Simulation summary

Within WC, Mn2CO in P-6m2 is found to have a mean Fermi velocity of 2.233 10⁵ m/s and a largest spin moment on one atom of 2.929 μB.

CuIn in R-3m was studied in DFT-r2SCAN (remark: doubtful), where its mean Fermi velocity equals 11.04 10⁵ m/s.